{"compound": "WSi2", "space_group": "P6222", "method": "Boltzmann transport at a constant relaxation time (r²SCAN's bands fitted to HSE06's, with spin-orbit coupling)", "peak thermoelectric power factor (PF) for electrons at 600 K with a constant relaxation time of 10 fs [μW/(cm K²)]": 19.9, "peak thermoelectric power factor (PF) for electrons along the most favorable axis at 600 K with a constant relaxation time of 10 fs [μW/(cm K²)]": 30.0, "p-type power factor maximised over carrier concentration at 600 K for a 10 fs scattering time [μW/(cm K²)]": 28.7, "doping-optimized p-type power factor along the most favorable axis at 600 K for a 10 fs scattering time [μW/(cm K²)]": 33.6, "Seebeck coefficient S at 600 K and zero doping [uV/K]": -117, "transport effective mass of electrons for n = 10²⁰ cm⁻³ at 600 K [m_0]": 0.34}
{"compound": "Na₃As", "space_group": "Fm3̄m, #225", "system": "temperature: 600, bands: hse06, doping: 21", "method": "Boltzmann transport at a constant relaxation time (r²SCAN's bands fitted to HSE06's, with spin-orbit coupling)", "peak thermoelectric power factor (PF) for electrons at 600 K with a constant relaxation time of 10 fs [μW/(cm K²)]": 3.0, "peak thermoelectric power factor (PF) for electrons along the most favorable axis at 600 K with a constant relaxation time of 10 fs [μW/(cm K²)]": 3.0, "thermoelectric power factor (PF) anisotropy ratio, best/worst axis, with electron doping optimized for the best axis (T = 600 K)": 1.0, "S (p-type, 10²¹ cm⁻³, 600 K, constant τ) [uV/K]": 156, "hole conductivity effective mass at p = 10²¹ cm⁻³ and 600 K [m_0]": 1.41, "complexity factor Nv*K* for p-type doping of 10²¹ carriers/cm³ at 600 K": 3.5}